HSE06 run on Co2PdSi2 (P4/mbm) (remark: doubtful: it includes the strain energy of another functional's geometry) finished: energy of formation = -0.3 eV/atom